Calculated properties

At the rev-vdW-DF2//r2SCAN+rVV10 level, the reaction Hf(NMe2)4 → HfC8H24N4(H)* (in which the surface's O-H bond parts, with what it took from the surface in brackets; Hf(NMe2)4 = tetrakis(dimethylamido)hafnium) at a full inhibitor layer of benzoic acid (bound by PhCOOH + OH* → C7H5O2* + H2O; 5.0 per nm²), less one molecule per cell, on a-HfO2 with a surface OH coverage of 6.7 per nm² (1.19 nm² cell) (remark: not checked against measurements; from a constrained structure, not a true saddle; one patch of a glass that a learned potential made) shows an apparent barrier (transition state vs. separated reactants) of 1.08 eV and a reaction barrier from the adsorbed state of 1.73 eV.
At the r2SCAN+rVV10 level, tricarbonyl(trimethylenemethane)ruthenium adsorbed on a full inhibitor layer of pinacolborane (bound by HBpin → HBpin*; 2.2 per nm²), less one molecule per cell, on bare TiN(100) surface (1.78 nm² cell) (remark: not checked against measurements; its electronic state is in doubt; the inhibitors move aside, over an unknown barrier) shows a molecular ΔE_ads (negative for binding) of -1.19 eV.